Computed values

In2CoZr6 (P-62m), Mg_In center, 25% Mg doping; r2SCAN; electronic DOS in a window of about ±0.4 eV centered on the Fermi energy: 1.073 states/eV per atom
Hf4SSe4Te3 (P1); optB88-vdW; electronic DOS in a window of about ±0.4 eV centered on the Fermi energy: 0.195 states/eV per atom
Ge2BiGaTe5 (R3m); LDA; electronic DOS in a window of about ±0.4 eV centered on the Fermi energy: 0.373 states/eV per atom
Cu8Mg3Sr (P3m1); r²SCAN+rVV10; electronic DOS in a window of about ±0.4 eV centered on the Fermi energy: 0.335 states/eV per atom
SnGeIn4Te8 (P2/m); rev-vdW-DF2; electronic DOS in a window of about ±0.4 eV centered on the Fermi energy: 0.345 states/eV per atom; alloy formation enthalpy from the R-3m parent compounds GeIn2Te4 and SnIn2Te4: 0.365 meV per atom
Sn4Ag9Au3 (P3m1), Pd_Ag center (site 4 of 9), 11.1% Pd doping; HSE03+SOC; electronic DOS in a window of about ±0.4 eV centered on the Fermi energy: 0.281 states/eV per atom
rhombohedral Bi (R-3m), Ag substituting for Bi, 1 in 32; TM; electronic DOS in a window of about ±0.4 eV centered on the Fermi energy: 0.311 states/eV per atom
La3UAs4 (Pm-3m); PBEsol; electronic DOS in a window of about ±0.4 eV centered on the Fermi energy: 1.005 states/eV per atom; spin polarisation near the Fermi level: 78.37 %; G_VRH: 43.85 GPa; Hill-averaged Young's modulus: 110.1 GPa; highest zone-center phonon frequency of the computed cell: 184.3 cm⁻¹; maximum site-projected spin moment: 2.206 μB